DFT (r2SCAN) run on orthorhombic Hf6Zr3N (space group Cmc2_1) finished: formation energy = -0.42 eV atom⁻¹